DFT results

HSE06 ΔSCF on r2SCAN+rVV10 geometries gives an N atom (in C6H19BHfN3O2; bonded to 2 C and Hf; one of 3 alike) of the adsorbed product of the step B-O-H* + Hf(NMe2)4 → B-O-Hf(NMe2)3* + HNMe2 (earlier: BCl3 binds at O-H and loses Cl as HCl, then H2O replaces the grafted group's Cl with OH, releasing HCl (twice)) on α-cristobalite SiO2(101) with 4.9 single silanols per nm² (coverage 0.61 per nm²) (remark: not checked against measurements; the product may have lower forms) a N 1s binding energy minus that of N bonded to 2 C and one Hf in Hf(NMe2)4 gas of -0.03 eV.
HSE06 ΔSCF on r2SCAN geometries predicts that the point defect Nb_{Si} in beta-Si₃N₄ (charge +1, atom: N with 2 Si at 1.75 Å and 1 Nb at 1.92 Å, 1.9 Å from the defect) (remark: such values missed their lab check) has a nitrogen 1s core-electron binding energy minus its value at the same site in the defect-free lattice of 0.64 eV and a N 1s core-level shift with respect to the site-averaged pristine bulk value of 0.74 eV.